PBEsol predicts that ordered Mg0.25Cd0.25Hg0.5S in P3m1, No. 156 has a hole mass (harmonic mean over directions) of 0.168 m_e, a shear modulus (Hill average) of 16.39 GPa, a Young's modulus (Hill average) of 45.02 GPa, an elastic constant C11 of 83.33 GPa and an elastic constant C12 of 51.88 GPa.

PBEsol gives Rb4NaH5 in R-3m (remark: doubtful) a hole mass (harmonic mean over directions) of 1.458 m_e.

rVV10 predicts that InGaSe3 in Cmc21, No. 36 has a hole mass (harmonic mean over directions) of 0.570 m_e, a shear modulus (Hill average) of 11.32 GPa, a Young's modulus (Hill average) of 30.64 GPa and a Poisson's ratio (Hill average) of 0.353.

PBEsol gives ordered RbNa0.5Li0.5S in P-4m2, No. 115 a hole mass (harmonic mean over directions) of 1.180 m_e, a shear modulus (Hill average) of 13.55 GPa, a Young's modulus (Hill average) of 34.69 GPa, an elastic constant C11 of 46.65 GPa and an elastic constant C12 of 13.59 GPa.

r²SCAN gives ordered Rb0.5Li0.5O in P63/mmc, No. 194 a hole mass (harmonic mean over directions) of 1.772 m_e.

r²SCAN predicts that CuAl2PS2 in I-4m2, No. 119 has a hole mass (harmonic mean over directions) of 0.737 m_e.

EV93 gives AgAsO2 in P21/m, No. 11 a hole mass (harmonic mean over directions) of 1.962 m_e.

SCAN predicts that LiAgPb2I6 in R3, No. 146 (remark: doubtful) has a hole mass (harmonic mean over directions) of 1.797 m_e.

r²SCAN gives ordered Mg0.4Cd0.6Se0.6S0.4 in Cm, No. 8 a hole mass (harmonic mean over directions) of 0.468 m_e, a shear modulus (Hill average) of 17.08 GPa, a Young's modulus (Hill average) of 46.34 GPa, a highest zone-centre vibration of the computed cell of 343.2 cm⁻¹, an energy of mixing from Mg2Cd3Se5 and Mg2Cd3S5 in the Cm structure of 5.365 meV/atom and a Poisson's ratio (Hill average) of 0.357.

HLE16 predicts that FrLuSe2 in P63/mmc, No. 194 has a hole mass (harmonic mean over directions) of 0.776 m_e.

PBEsol gives In4Bi3SbS12 in Pm, No. 6 a hole mass (harmonic mean over directions) of 0.985 m_e, a shear modulus (Hill average) of 17.07 GPa, a Young's modulus (Hill average) of 44.69 GPa, a highest zone-centre vibration of the computed cell of 312.7 cm⁻¹, an energy of mixing from InSbS3 and InBiS3 in the Pnma structure of 0.988 meV/atom and a Poisson's ratio (Hill average) of 0.309.

mBJ gives ordered NaLi2P0.5Sb0.5 in Pmm2, No. 25 a hole mass (harmonic mean over directions) of 0.509 m_e.

PBEsol gives half-Heusler TiIrSb in F-43m, No. 216 a hole mass (harmonic mean over directions) of 0.574 m_e, a shear modulus (Hill average) of 67.04 GPa, a Young's modulus (Hill average) of 178.1 GPa, an elastic constant C11 of 252.3 GPa and an elastic constant C12 of 133.1 GPa.

vdW-DF2 gives CaTaVO6 in Cm, No. 8 (remark: doubtful) a hole mass (harmonic mean over directions) of 2.813 m_e.

LDA gives ZnMoN2 in P63/mmc, No. 194 (remark: doubtful: the gap is so narrow that the bands may be inverted) a hole mass (harmonic mean over directions) of 0.798 m_e.

MVS gives MgHg5S5Se in Cm, No. 8 a hole mass (harmonic mean over directions) of 0.312 m_e.